| Compound | Space group | Theory | Theoretical least direct gap with spin-orbit coupling [eV] |
|---|---|---|---|
| HgAsP | R3m | r2SCAN+rVV10 | 1.27 |
| orthorhombic Sr3BiAs | #59 | r2SCAN+rVV10 | 0.86 |